First-principles data

In2Ga3AlN6 (space group Cm, no. 8), (001) biaxial strain, ε∥ = +3%, ε⊥ = 0; PBEsol; electron effective mass: 0.10 m_e
EuPtAlZn2 (space group Imm2); MACE-MPA-0 (machine-learned potential) (remark: without LO-TO splitting); highest zone-center phonon: 248 cm-1
SrTiO3 (space group P4/mbm, no. 127); LDA (remark: doubtful: it includes the strain energy of another functional's geometry); formation energy: -3.6 eV/atom [measured: SrTiO3 (Pm-3m): formation enthalpy = -398.9 kcal/mol]
AgLiS (space group Cmcm, no. 63), biaxial ε∥ = +1%, (010) plane; PBE+D3(BJ); volume: 18 Å³/atom